DFT-PBEsol gives EuLa3Po4 (Pm-3m, no. 221) (remark: doubtful) an alloy formation enthalpy from the Fm-3m parent compounds EuPo and LaPo of 10.44 meV/atom.